{"compound": "Cd2MnTe3", "space_group": "P3m1", "method": "r2SCAN+rVV10", "lowest optical phonon frequency [cm^-1]": 25}
{"compound": "ordered CaTe0.75S0.25", "space_group": "R3m", "system": "temperature: 300, grain: 20", "method": "Boltzmann equation in r2SCAN", "lattice thermal conductivity (κxx + κyy + κzz)/3 at 300 K (r2SCAN, BTE) [W/(m·K)]": 1.89, "worst-direction phonon thermal conductivity kph at 300 K (Boltzmann transport, r2SCAN) [W/(m·K)]": 0.94, "highest-to-lowest directional ratio of lattice thermal conductivity κl at 300 K obtained by solving the BTE with r2SCAN force constants": 2.52, "mean relative phonon linewidth at 300 K (BTE, r2SCAN) [%]": 2.26, "relative coherence contribution to the lattice thermal conductivity at 300 K (BTE, r2SCAN) [%]": 4.14, "direction-averaged κL (r2SCAN, phonon BTE, 300 K, grain size 20 nm) [W/(m·K)]": 1.14}